First-principles data

formula	space group	case	method	magnetic moment [μB per atom]
CoNiPt	No. 187	-	WC	1.0
Fe4Co2SiGe	P-4m2	1 + 1 superlattice	OFR2	1.3